Simulation summary

At the MACE-MPA-0 (machine-learned potential) level, monoclinic Ga₂AlAsSb₂ (space group Cm, #8) shows a Hill-averaged shear modulus GH of 27.64 GPa, a Young's modulus (Voigt–Reuss–Hill average) of 70.71 GPa, a Poisson's ratio (Voigt–Reuss–Hill average) of 0.279, an empirically estimated Vickers hardness of 4.174 GPa, a polycrystalline P-wave velocity of 4.318 km s⁻¹ and an isotropic aggregate VS of 2.390 km s⁻¹.
According to DFT-PBEsol, La2ScAlO6 (space group Cm) has an enthalpy of formation of -3.39 eV per atom.
At the DFT-PBEsol level, monoclinic Zn₃SiGe₂N₆ (space group C2/m, #12) shows a Hill-averaged shear modulus GH of 107.8 GPa, a Young's modulus (Voigt–Reuss–Hill average) of 278.9 GPa, a highest Γ-point phonon frequency of the simulation cell of 659.5 cm^-1, a ΔE_mix vs. R3̄m ZnSiN₂ and R3̄m ZnGeN₂ of 9.882 meV atom⁻¹, a Poisson's ratio (Voigt–Reuss–Hill average) of 0.293 and a polycrystalline P-wave velocity of 7.350 km s⁻¹.
At the DFT-PBEsol level, triclinic HfWO₄ (space group P1̄, #2) shows a density of states within about 0.4 eV of the Fermi energy of 0.464 states/eV per atom.
According to PET-OMat-S (machine-learned potential), monoclinic Mo₃Co₃Ge₂Si₂ (space group Pm, #6) has a Hill-averaged shear modulus GH of 64.53 GPa, a Young's modulus (Voigt–Reuss–Hill average) of 173.7 GPa, a Poisson's ratio (Voigt–Reuss–Hill average) of 0.346, a polycrystalline P-wave velocity of 5.915 km s⁻¹, an isotropic aggregate VS of 2.872 km s⁻¹ and a θD^el of 397.4 K.
According to DFT-r2SCAN, the (110) surface plane of orthorhombic IrNiGeSi (space group Pmm2, #25) (9.1 Å film) has a density of states within about 0.2 eV of the Fermi energy of 0.339 states/eV per atom.
According to vdW-DF, the neutral Sn vacancy in a sheet of SnSb₂Te₄ (28-atom cell, from the pure elements) (remark: doubtful: it includes the strain energy of another functional's geometry) has a ΔEf of 1.33 eV.
According to PET-OMat-S+D3(BJ) (machine-learned potential), the neutral S vacancy (site 4 of 4) in trigonal InGa₃S₄ (space group P3m1, #156) (32-atom cell, from the pure elements) has a ΔEf of 3.21 eV.
According to DFT-PBEsol, Al2AsP (space group Cm) has a Hill-averaged shear modulus GH of 42.49 GPa and a Young's modulus (Voigt–Reuss–Hill average) of 108.1 GPa.
At the MACE-MPA-0 (machine-learned potential) level, the (110) surface plane of tetragonal Mg₂CdZnO₄ (space group P4mm, #99) (8.8 Å film) shows an E_surf of 0.54 J/m^2.
According to DFT-PBE, neutral antisite Bi on the Te sublattice in rhombohedral NaBiSeTe (space group R3m, #160) (28-atom cell, from the pure elements) has a ΔEf of 1.70 eV.
According to MACE-MPA-0 (machine-learned potential), monoclinic TiGeSi₂O₈ (space group C2, #5) has an enthalpy of formation of -2.71 eV per atom.
At the DFT-PBE level, the neutral O vacancy (5-fold site) in orthorhombic yttrium nickelate perovskite (40-atom cell) shows a maximum host-atom displacement of 0.149 Å.
According to DFT-PBEsol, orthorhombic Ga₃As₂Sb (space group Imm2, #44) has an enthalpy of formation of -0.23 eV per atom.
At the DFT-r2SCAN level, orthorhombic KNaMg₂As₂ (space group Pmm2, #25) (under -1.5% of biaxial strain in the (100) plane) shows a theoretical largest eigenvalue gap in the neighborhood of the Fermi level of 1.586 eV and a theoretical ε(lowest unoccupied) − ε(highest occupied) of 1.586 eV.
At the DFT-PBEsol level, monoclinic HfTiO₄ (hafnium titanate) (space group P2₁, #4) shows a cell length a of 4.834 Å, a unit-cell edge length b of 4.934 Å, a lattice parameter c of 5.087 Å and a β (conventional cell) of 90.09 °.